Computed values

1. an O vacancy with added H near the interface of orthorhombic Hf0.5Zr0.5O2(100) on amorphous SiO2, 1.8 Å into the orthorhombic Hf0.5Zr0.5O2 from interface 2: HISS (remark: one site in one model; a metastable level in HSE06; the same calculation in HSE06 missed its lab check) trap level Et(+1/0) referenced to EV of orthorhombic Hf₀.₅Zr₀.₅O₂ 5.54 eV, trap level Et(0/-1) referenced to EV of orthorhombic Hf₀.₅Zr₀.₅O₂ 5.67 eV